First-principles data

r²SCAN ΔSCF on r²SCAN+rVV10 geometries gives a surface Mo atom (bonded to O and 10 Mo, and to S of the adsorbate; 1.1 Å below the adsorbate-free surface's top heavy atom) beside reacted H2S (split into SH (on Mo) and H (on Mo)) on Mo(110), with half a layer of O in threefold hollows (2×1) (coverage 0.89 per nm²) (remark: other products may be lower) an EB(Mo 3d5/2) (EF = 0, calibrated to one experimental line) of 228.13 eV, a Mo 3d5/2 CLS relative to the substrate component of 0.24 eV, an initial-state contribution to the Mo 3d5/2 core-level shift relative to the substrate peak of 0.35 eV and a screening component of the substrate-referenced molybdenum 3d5/2 binding-energy shift of -0.11 eV.